First-principles data

Crystal  Symmetry  System  Theory  Remark  Result
Mn2Fe3Pt2Ni  Pmm2  at 9 GPa  DFT-PBEsol  not the ground state; doubtful: it relaxed to a cell whose proportions differ from the given one's by over 8%  electronic density of states near the Fermi level (within about 0.2 eV) 1.024 states/eV per atom; electron spin polarization in an energy window around E_F 13.40 %; largest local magnetic moment (spin contribution) 2.068 μ_B
Rh5Al3  No. 65  -1% biaxial strain in the (010) plane  HSE12  -  electronic density of states near the Fermi level (within about 0.2 eV) 0.286 states/eV per atom; E_strained − E_unstrained 3.666 meV per atom; average in-plane normal stress (+ tensile, − compressive) -4.547 GPa
FeCo4Ga3  P4/mmm  -  SOGGA11  -  volume per atom 12 Å³/atom
Ir2PtNi  No. 123  -  vdW-DF2  doubtful: it includes the strain energy of another functional's geometry  energy per atom referenced to the I-4m2 structure 53.18 meV per atom
Si4AsN3O2  Cc  P1 order with 31% unlike pairs  DFT-PBEsol  -  compression modulus 111 GPa
Ni3PdPt4Pb4  No. 8  -  DFT (r2SCAN)  -  avg. NN distance at the Pb site (9 neighbors) 2.890 Å
gadolinium pyrosilicate  No. 12  -  hybrid DFT (HSE06)  -  theoretical E_gap 6.3 eV
C4Cl2F6Te  No. 15  -  r2SCAN+D4  -  formation enthalpy -0.9 eV atom⁻¹
Al4N2AsSb  No. 115  on the lattice of Ga4N2AsSb  DFT (r2SCAN)  doubtful  reflectivity R(λ = 589 nm) 13.70 %; optical constant n at 589 nm 1.987
C25H23NO  No. 5  -  DD-r2SCANH  -  theoretical E_gap 3.8 eV
CuSn2As3  Cc  +1.5% shear strain between [100] and [010]  DFT (r2SCAN)  -  mean nearest-neighbour distance 2.458 Å; shortest As nearest-neighbour distance 2.363 Å; maximum distance from As to its first-shell neighbors 2.669 Å
Ga5P4Sb  R3m  on the lattice of Al5P4Sb  hybrid DFT (HSE06)  -  theoretical E_gap 0.6 eV
Ag2TiBr6  No. 148  -  rev-vdW-DF2  doubtful  m_e* 1.09 m_0
Al6N2P3As  No. 156  -  MACE-MPA-0 (machine-learned potential)  -  compression modulus 101 GPa
MnCoGe  No. 194  -2.25% uniaxial strain along [11-20]  DFT-PBEsol  -  volume per atom 12 Å³/atom
Hf3FeRh2  No. 123  +2.4% biaxial strain in the (001) plane  DFT (r2SCAN)  -  electronic density of states near the Fermi level (within about 0.2 eV) 0.634 states/eV per atom; electron spin polarization in an energy window around E_F 22.93 %; largest local magnetic moment (spin contribution) 1.593 μ_B; average in-plane normal stress (+ tensile, − compressive) 5.090 GPa